LiNb13O33 [C2/m] by r²SCANh (remark: without LO-TO splitting) -> highest Γ-point phonon frequency 1033 cm⁻¹
Sr2LuRuO6 [P21/c] by DFT (r2SCAN) (remark: without LO-TO splitting) -> highest Γ-point phonon frequency 765 cm⁻¹
MgZrO3 (magnesium zirconate) [R-3] by hybrid DFT (HSE06) (remark: without LO-TO splitting) -> highest Γ-point phonon frequency 668 cm⁻¹
chalcopyrite ZnSiAs2 [I-42d] by r²SCANh (remark: without LO-TO splitting) -> highest Γ-point phonon frequency 404 cm⁻¹